Al(111) surface carrying 14.5 adsorbed hydrogen atoms per nm², with no termination before adsorption, 0.83 nm² surface cell by r2SCAN+rVV10 (remark: a rebuilt layer, which a real surface needn't reach; from a provisional projection) → mean ICOHP of the intact back bonds to Al before the modification (surface Al bonded to 2 H of the added atoms) -1.94 eV, mean ICOHP of the intact back bonds to Al after the modification (surface Al bonded to 2 H of the added atoms) -1.75 eV